Simulation summary

Task: estimate the rev-vdW-DF2 result for the band of the antisymmetric Si-N stretch of NH bonded to two Si (2 modes per cell) at the reacting site before the step N-H* + MoCl5 → N-MoCl4* + HCl on β-Si3N4(0001) surface terminated with 6.0 NH2 and 6.0 NH per nm² (in-plane cell area of 1.5 nm²) (remark: such values missed their lab check in r2SCAN+rVV10; less sure, as it couples to atoms that were held).
Answer: intensity-weighted mean harmonic frequency 924 1/cm

Q: What does HSE06 on r²SCAN geometries give for an O atom (bonded to 4 In at 2.08 to 2.27 Å) in amorphous In-Zn-O with In:Zn = 5:1 (pristine, quenched model 4) (remark: such values missed their lab check; a learned potential made the glass)?
A: The ¹⁷O quadrupole coupling C_Q (eQV_zz/h) is -2.06 MHz.

Task: estimate the HSE06 hybrid DFT result for the near-interfacial P_Si defect with H incorporated in SiO2-on-Si(001) (at a depth of 7.8 Å in the Si from interface 1) (remark: one site in one model; the passivant doesn't stay bonded at the defect; not checked against measurements).
Answer: BE w.r.t. interstitial H at 7.1 Å into Si (BE > 0 if bound, E_F = E_VBM of Si) -0.39 eV, binding energy relative to interstitial H at a depth of 7.1 Å in the Si (positive if bound) with the Fermi level at Si midgap 0.24 eV and energy gained on trapping H from an interstitial site 7.1 Å deep in the Si with E_F at the bottom of the Si conduction band 0.70 eV

Q: What does r2SCAN meta-GGA give for an In atom (bonded to 5 O and 1 H; to 6 O without the defect; 2.10 Å from the defect) at an O vacancy holding one H (charge +1; as H on metal; the missing O was bonded to 2 In and 1 Ga; nearest metals Ga at 1.7 Å, In at 2.1 Å, In at 2.3 Å, Ga at 3.4 Å and Ga at 3.5 Å) in amorphous In-Ga-O with In:Ga = 1:2 (remark: not checked against measurements; a learned potential made the glass; without the cell's charged background, about 0.2 eV higher per unit of positive charge; with the core hole its sign may differ)?
A: The initial-state In 1s core-level binding energy shift relative to the In average in the defect-free film is 0.76 eV and the In 1s binding energy shift without final-state effects, relative to the same atom in the absence of the defect is 0.79 eV.